O vacancy near the amorphous La2O3/amorphous SiO2 interface, 0.5 Å into the amorphous La2O3 from interface 1; HSE06 (remark: one site in one model; a nearby site is lower; a lower state of another sort isn't counted; includes a wider rearrangement of the stack; a lower structure may be missing; this method missed its lab check); E(+2/0) − E_V, with E_V of amorphous La2O3: 2.76 eV